WSSe, 2D sheet, bilayer, one layer rotated by 180°, Se at the hollow site; HSE06 (remark: doubtful); ionization energy: 6.06 eV
WS₂, 2D sheet, bilayer, parallel stacking, S over W; r2SCAN+rVV10 (remark: doubtful); ionization energy: 5.47 eV
GaS, 2D sheet, bilayer, parallel stacking, S over Ga; MS2; ionization energy: 6.17 eV
Bi₂SeTe₂, 2D sheet, bilayer, one layer rotated by 180°, Te directly above Se; LDA (remark: doubtful); ionization energy: 5.77 eV